DFT-r2SCAN gives Pu2O2S in P-3m1 (+2.4% uniaxial strain along [0001]) (remark: doubtful) a theoretical energy band gap of 0.00 eV.
r2SCAN+SOC predicts that Y4AsC2Se in P2/m has a density of states within about 0.2 eV of the Fermi energy of 0.435 states/eV per atom.
DFT-r2SCAN gives LiTaRhTl in F-43m a formation energy per atom of -0.17 eV atom⁻¹.
SevenNet-l3i5 (machine-learned potential) predicts that tetragonal Hf$_{3}$Ti$_{3}$Ru$_{4}$Ir$_{2}$ in P4/mmm has an average volume per atom of 16.2 Å^3/atom.